First-principles data

According to PET-OMat-S (machine-learned potential), the W-Pt-Al compound WPt4Al3 (#123) has a bulk elastic modulus of 207 GPa.